Calculated properties

[HSE06 ΔSCF on r2SCAN+rVV10 geometries] hydroxylated wurtzite ZnO(0001) (5.6 bridging OH/nm²), surface Zn atom (bonded to 3 O, and to F of the adsorbate; 1.4 Å below the adsorbate-free surface's top heavy atom) beside reacted ClF3 (split into ClF2 (on O and Zn) and F (on Zn)), at a coverage of 0.92/nm² (remark: its lab check passed, but had no case like this; the slab has an unscreened polarization field; the slab's own field lowers the top's lines by roughly 0.2 eV against the substrate's; its calibration, in a metal, may not carry over; other products may be lower): core-level Zn 2p3/2 binding energy (from the vacuum level of the adsorbate-free surface, calibrated to one measured line) = 1024.52 eV
[r2SCAN-D4/SMD//B3LYP-D4] cleavage of the Si–O bond by HF in water for the Si(OH)3-OSi(OH)3 cluster model of SiO2, microsolvated with 1 extra H2O, 1 mol·L⁻¹ etchant, associative (via adduct) (remark: this method missed its lab check; the change with temperature is unreliable): log10 of the Eyring rate per bond in s⁻¹ (80 °C, 1 mol/L of etchant) = 2.9
[r2SCAN+rVV10] adsorbed NH2 on clean ZrN(100), intact molecule, surface coverage 0.73 nm^-2 (remark: the program warned about an electronic state): shortest bond from adsorbate N to surface Zr = 2.38 Å, largest change in N-H bond length on adsorption = -0.008 Å
[PBEsol] vacancy-compensated Nd-doped ZrO2 in the antipolar Pbca structure, 6.25% Nd on cation sites, 1.56% V_O on O sites, Zr30Nd2O63 SQS supercell, one configuration, matched to the polar phase's (111) plane at +2% biaxial strain, own lowest-energy orientation (remark: not checked against measurements): energy relative to the polar Pca21 film = -3.2 meV per formula unit
[r2SCAN+rVV10] Ru adatom on pseudomorphic 2 ML Cu/Rh(111) (remark: not checked against measurements; the program warned about an electronic state; the slab's magnetism may be an artefact; the added element's arrangement is assumed): hopping diffusion barrier in the easiest direction = 0.070 eV
[ωB97X-D3(BJ)] gaseous Sc(NH2)(NEtMe)2, name: amidobis(ethylmethylamido)scandium: zero-point energy = 6.678 eV
[PBEsol ΔSCF on r2SCAN+rVV10 geometries] bare (0001) face of beta-Si3N4, C atom (in CH3; bonded to 3 H, and to Si of the surface) of reacted Pt(MeCp)Me3 (split into C9H15Pt (on N and Si) and H (on N)), at a coverage of 0.67/nm² (remark: its lab check passed, but had no case like this; the surface is metastable, as it has a lower form; other products may be lower): core-level C 1s binding energy (from the vacuum level of the adsorbate-free surface, calibrated to one measured line) = 290.03 eV
[r2SCAN molecular dynamics] initially bare Cu(110), then modified (added N: 8.4 per nm²), recoil ejection of N from the surface, kick along the outward normal to the N atom, which has 4 N-Cu bonds to the surface and is outermost, 0.72 nm² cell at 0 K (remark: not checked against measurements): outward kinetic energy left to the N once it has escaped (estimated after a recoil of 6.308 eV) = 0.44 eV, outward kinetic energy left to the N once it has escaped (estimated after a recoil of 7.952 eV) = 2.27 eV
[r2SCAN ΔSCF on r2SCAN+rVV10 geometries] bare a-InGaZnO4, Si atom (in a molecule with no bond to the surface; bonded to 4 C) of intact adsorbed SiMe4, at a coverage of 0.86/nm² (remark: not checked against measurements; one small patch, and a learned potential made the glass): core-level Si 2p3/2 binding-energy shift (relative to Si bonded to 4 C in gaseous SiMe4) = 0.49 eV, initial-state part of the Si 2p3/2 shift (relative to Si bonded to 4 C in gaseous SiMe4) = 1.55 eV, final-state (screening) part of the Si 2p3/2 shift (relative to Si bonded to 4 C in gaseous SiMe4) = -1.06 eV
[r2SCAN+rVV10] parallel bilayer of CdI2 with its upper layer shifted 1/6 of the cell's long diagonal from AbC CaB stacking, sites lettered from the bottom, anions upper-case, AbC AbC at 1/3 (remark: not checked against measurements): energy relative to AbC AbC stacking = 45.96 meV per unit cell, interlayer spacing between the facing atomic planes = 3.911 Å
[r2SCAN on HSE06 geometries] baddeleyite-type HfO2, Sc_Hf–Si_Hf complex, charge -2, spin 1/2, about C1 symmetry, nucleus: O with 1 Si at 1.66 Å, 1 Hf at 2.07 Å and 1 Sc at 2.19 Å, 1.66 Å from the atom with the most spin (remark: in a test radical the isotropic part was over 25% off the all-electron value): isotropic ¹⁷O hyperfine coupling a = -51.7 MHz, axial ¹⁷O hyperfine coupling b (A∥ = a + 2b) = -9.22 MHz
[rev-vdW-DF2] reaction MoCp(CO)2(NO)* → MoCp(CO)(NO)* + CO* on Mo(110) precovered with 6.8 O per nm², simulation cell of 1.75 nm² in the surface plane (remark: this method missed its lab check on clean surfaces' barriers; the barrier may be too high, as the path starts above the reactants' lowest state): energy of the transition state relative to the gas-phase reactant = -4.49 eV, energy of the transition state less that on the clean surface, both relative to the gas = 1.10 eV
[DD-PBE0 on HSE06 geometries] Ge, Ga_Ge–V_Ge complex, at the measured lattice, charge -2, spin 1/2, about Cs symmetry, nucleus: Ge with 4 Ge at 2.45 to 2.52 Å, 2.52 Å from the atom with the most spin, mean of 2 alike (remark: probably depends on the cell's size; sensitive to the k-mesh): net spin on the atom (in its Voronoi cell) = 0.054 electrons
[r²SCAN] In-Ga-Zn oxide (amorphous, 3:2:1 metal atomic ratio), In atom (bonded to 6 O; 3.90 Å from the defect) at an O vacancy (charge 0; the missing O was bonded to 1 In, 1 Ga and 2 Zn; nearest metals Ga at 1.7 Å, Zn at 2.0 Å, In at 2.4 Å, Zn at 2.5 Å and Ga at 3.2 Å) (remark: not checked against measurements; a learned potential made the glass; with the core hole its sign may differ): initial-state In 1s binding-energy shift (relative to its element's mean in the defect-free film) = -0.08 eV, initial-state In 1s binding-energy shift (relative to the same atom without the defect) = -0.04 eV
[RPBE//rev-vdW-DF2] SiH4* → SiH3* + H* elementary reaction on Si-terminated IrSi ((011) facet, axes b < a < c) with an F precoverage of 5.7 per nm², simulation cell of 1.57 nm² in the surface plane (remark: the surface itself rearranges; an adsorbed state may be short-lived; the layer rearranges into a lower form than its reference; the layer has a lower arrangement that the search missed; the saddle has no imaginary mode on a rigid slab): reverse activation barrier from the separately adsorbed products = 0.91 eV
[HSE06] Si-on-C substitution near the SiO2/4H-SiC interface in polar-face model 3, SiO2 on silicon-face (0001) 4H-SiC, site in the SiC 3.8 Å away from interface 1, with 4 nearest-neighbour Si (remark: one site in one model; one charge is only metastable; this method missed its lab check): vertical level above valence band of 4H-SiC (charge +2 to +1) = 0.23 eV, relaxation energy after the vertical transition (charge +2 to +1) = 0.56 eV, mass-weighted displacement ΔQ between the charge states (+2/+1) = 2.3 amu^½ Å
[binary-encounter-Bethe (BEB) theory on G0W0 levels//ωB97X-D3(BJ)] gaseous Ni(C2H4)(CO), name: carbonyl(ethylene)nickel (remark: not checked against measurements): peak total electron-impact ionization cross section = 13.7 Å², electron energy at the peak of the ionization cross section = 91 eV
[r2SCAN+rVV10] amorphous SiO2 with a free OH density of 1.4 nm⁻², etch step (*O)2SiF2 + Cl2(g) → (*O)SiClF2 + *OCl (Cl2 breaking the Si-O back bond; once the site has reacted with 1 HF), 1.45 nm² slab cell, reaction at the Si with starting bonds of 1.58 and 1.58 Å to F and 1.59 and 1.61 Å to O, of which the 1.61 Å one is cleaved (remark: one patch of a glass that a learned potential made; one site of one small amorphous model; other bonds change too; the surface is metastable, as it has a lower form; charges from the smooth valence density): Bader charge of the reacting O atom at the transition state = -1.27 e, Bader charge of the reacting Si atom at the transition state = 3.20 e
[r2SCAN+rVV10] single Sc adatom on freestanding graphene with a four-atom hole (one C and its three neighbours) passivated by one H per rim atom (6 rim atoms), at its adsorption site: shortest Sc-H distance = 2.27 Å
[ωB97M-V//ωB97X-D3(BJ)] vapor-phase silylation Rh(acac)(1,5-cod) + SiHCl3 → Rh(SiCl3)(1,5-cod) + Hacac, Hacac: acetylacetone (enol), acac: acetylacetonate, cod: 1,5-cyclooctadiene (remark: not checked against measurements; an atom bridges the metal and another atom in the product): reaction enthalpy at 298 K = 82.6 kJ/mol, Gibbs energy of reaction at 100 °C and 1 bar = 69.5 kJ/mol, Gibbs energy of reaction at 200 °C and 1 bar = 66.5 kJ/mol, Gibbs energy of reaction at 300 °C and 1 bar = 63.5 kJ/mol, Gibbs energy of reaction at 400 °C and 1 bar = 60.6 kJ/mol
[PBEsol at r2SCAN's lattice] BN (space group F-43m), interstitial H next to interstitial H, charge 0, C3v symmetry, local vibrational mode: the 3rd highest of 3, a bend or wag of H across its bond to B, 2-fold degenerate: harmonic wavenumber = 1829 cm-1
[TASK] interstitial O near the a-Al2O3/a-InGaZnO4 interface, depth of 5.0 Å in amorphous Al2O3 from interface 2, 1 O neighbor(s) in charge state +2, 3 Al neighbor(s) in charge state -2 (remark: one site in one model; not converged with the cell's size; its depth differs with its charge; the same calculation in HSE06 missed its lab check): effective correlation energy U (charge +1) = -0.17 eV, effective correlation energy U (charge 0) = 0.97 eV, effective correlation energy U (charge -1) = -0.02 eV
[binary-encounter-Bethe (BEB) theory on G0W0 levels//ωB97X-D3(BJ)] gaseous Pd(PF3), name: (trifluorophosphine)palladium (remark: not checked against measurements): electron-impact ionization rate coefficient (Maxwellian electrons, kT = 2 eV) = 5.3e-16 m³/s, electron-impact ionization rate coefficient (Maxwellian electrons, kT = 3 eV) = 3.5e-15 m³/s, electron-impact ionization rate coefficient (Maxwellian electrons, kT = 5 eV) = 1.9e-14 m³/s, electron-impact ionization rate coefficient (Maxwellian electrons, kT = 10 eV) = 8.9e-14 m³/s
[DD-r2SCAN + one-dimensional multiphonon theory with HSE06 coupling] GaN (gallium nitride), As_N–As_N complex, spin-polarized, total moment 1 μB at charge state +1 and 0 μB at charge state 0 (remark: from an extrapolated curve; such values missed their lab check badly, and real capture can be far faster): direct multiphonon capture cross-section at 300 K (hole capture at charge 0) = 3e-18 cm²